First-principles data

With r2SCAN+rVV10, we obtain for a VNi3(101)/PtSi(011) junction, fit 4 a work of separation of 4.14 J/m², a shortest distance across of 2.23 Å and a contact potential of -0.362 eV.
Calculations on the junction between Si1−xGex (x = 0.90625) and HgxZn1−xS (x = 0.375), strained to Ge (110) with HSE06+SOC (remark: this method failed a lab check: barrier for electrons) yield an electron barrier from the first layer into the second of -0.462 eV.
With r2SCAN+rVV10 with HSE06 band edges, we obtain for CdTe(100) on a monoclinic ZrO2(11-1) substrate a valence offset (film less substrate) of 3.17 eV and a conduction offset (film less substrate) of -0.738 eV.
Calculations on a Mn2Au(001)/TiN(100) junction with r2SCAN+rVV10 yield a work of separation of 1.91 J/m², a shortest distance across of 1.94 Å and a contact potential of 1.11 eV.